Calculated properties

isolated Cu adatom at a close-packed step edge of Ta(110) / r2SCAN+rVV10 (remark: this method missed its lab check on barriers; the slab's magnetism may be an artefact) / hopping barrier along the step's foot 0.387 eV